[r²SCAN+D3(BJ)] TiMo3S4Te4 (P3m1): average volume per atom = 21.8 Å³/atom
[DFT (PBEsol)] ScNiGe (P63mc): average volume per atom = 15.2 Å³/atom